First-principles data

crystal  symmetry  case  method  remark  result
AgSbS2  P2/c  (100) surface, 9.8 Å film  MS1  doubtful: it includes the strain energy of another functional's geometry  γ_surf 0.1 J/m²
AuInTe2  -  V_Au^{0} in a sheet, simulation box of 32 atoms  hybrid DFT (HSE06)  -  thickness t measured between outermost atomic centres 3.760 Å; average outward displacement of the defect's nearest neighbors -0.886 Å; maximum host-atom displacement Δr_max 0.900 Å
BaCaCdPAs (100) surface  Cmc2_1  d_slab = 8.7 Å  DFT-LDA  -  ionization potential (IP) 3.9 eV
Ag3Cu (100) surface  P4/nmm  d_slab = 7.1 Å  DFT (PBEsol)  -  average DOS within approximately ±0.2 eV of the Fermi level 0.309 states/eV per atom
Tl5In3Te4  P3m1  -  PET-OMAD-S (machine-learned potential)  -  aggregate shear-wave velocity VS 1.196 km/s; ΘD (elastic) 125.2 K
Mg3IrCu (001) surface  Cmcm  d_slab = 8.9 Å  hybrid DFT (HSE06)  -  average DOS within approximately ±0.2 eV of the Fermi level 0.341 states/eV per atom
Y6N5F  C2/m  -  r2SCAN+SOC  -  atomic volume 15 A^3/atom
CsYZnTe3  Cmcm  Bi substituting for Te (6-fold site), 1 in 18  DFT (PBEsol)  -  energy of substitution 2.1 eV
ZrTiCu (110) surface  I4mm  d_slab = 8.6 Å  DFT (r2SCAN)  -  calculated band gap 0.0 eV
MnCo2Al3  P4/mmm  Al_Mn^{0}, simulation box of 24 atoms  DFT (PBEsol)  -  average outward displacement of the defect's nearest neighbors 0.033 Å; maximum host-atom displacement Δr_max 0.064 Å
Hg6Zn3TeS5Se3  P1  close pair  hybrid DFT (HSE06)  -  calculated widest DOS gap near the Fermi level EF 0.702 eV; calculated occupied-unoccupied gap 0.702 eV
Co2Ge  P4/nmm  (001) surface, 5.8 Å film  DFT (PBEsol)  -  average DOS within approximately ±0.2 eV of the Fermi level 0.986 states/eV per atom; spin polarisation in the vicinity of the Fermi level -59.99 %; largest single-site spin moment (m_max) 1.179 μ_B
BaSrCuSi2O7  P2_1  -  DFT-LDA  doubtful: it includes the strain energy of another functional's geometry  energy relative to the composition-weighted average of Ba2CuSi2O7 and Sr2CuSi2O7 in their P-421m forms -4.514 meV per atom
BeGeN2  Pna2_1  -  DFT (PBEsol)  -  formation energy -0.7 eV/atom
KCNSe  P21/c  (010) surface, 3.7 Å film  HSE12  -  ionization potential (IP) 6.1 eV
half-Heusler TiPtGe  F-43m  Nb substituting for Ti, 1 in 8  DFT (PBEsol)  -  energy of substitution 1.6 eV